N interstitial at the coincidence-site-lattice interface between tetragonal MoSi2(110) and Ti-terminated TiN(111), energetically preferred site, 0.71 nm² of interface per solute atom, 4:9 surface cells matched at 0.1°, mismatch strain of 0.9% and 0.6% taken up by TiN
functional: DFT (r2SCAN)
remark: an idealized interface, with no sites tried inside the TiN
shortest N-Si distance from the solute: 1.75 Å
shortest N-Ti distance from the solute: 1.97 Å
shortest N-Mo distance from the solute: 2.18 Å
Bader charge of the N solute: -1.98 e
volume of the Voronoi polyhedron around the N solute: 9.1 Å^3

interstitial N at the Σ3 (111)[1-10] symmetric tilt grain boundary in fluorite NiSi2, most stable site, one solute atom per 0.88 nm²
functional: DFT (r2SCAN)
shortest N-Si distance from the solute: 1.66 Å
shortest N-Ni distance from the solute: 2.14 Å
Bader charge of the N solute: -2.08 e
volume of the Voronoi polyhedron around the N solute: 15.5 Å^3